Computed values

Calculations on NaVWO6 [P3] with r2SCAN meta-GGA yield an average volume per atom of 12.5 A^3/atom.